Na2InNbO4 in I-42m by DFT (r2SCAN) => harmonic mean of the directional hole effective masses 1.850 m0
Ca4AsSbO in I4mm by AM05 => harmonic mean of the directional hole effective masses 0.294 m0
MgZnSi2As4 in Pc by DFT-PBEsol => harmonic mean of the directional hole effective masses 0.227 m0, G_VRH 33.19 GPa, Young's modulus E in the Hill approximation 85.62 GPa, Hill-averaged Poisson ratio 0.290, longitudinal acoustic velocity (polycrystalline average) 5.207 km s⁻¹
MgCd3ZnTe5 in R3m by DFT (r2SCAN) => harmonic mean of the directional hole effective masses 0.269 m0